hexagonal gallium mononitride, complex of a substitutional sulfur impurity at the nitrogen site and a substitutional zinc impurity at the gallium site, charge 0, Cs symmetry, local vibrational mode: the 3rd highest of 3, in a phonon gap / r²SCAN / share of the mode's kinetic energy (on the defect's S) 0.73 / share of the mode's kinetic energy (on a Zn 2.26 Å from the defect's S) 0.07 / share of the mode's kinetic energy (on a Ga 2.24 Å from the defect's S) 0.06 / share of the mode's kinetic energy (on a Ga 2.23 Å from the defect's S, the higher in share of 2 such) 0.05 / share of the mode's kinetic energy (on a Ga 2.23 Å from the defect's S, the lower in share of 2 such) 0.05 / angle of the motion from the c axis (for the defect's S) 67 degrees
C/Zr(0001) (single adatom) / r²SCAN+rVV10 (remark: not checked against measurements; the adatom is metastable, as it's lower once it enters or rearranges the surface; the slab's magnetism may be an artefact) / adsorption energy from the free atom (negative if bound) -8.139 eV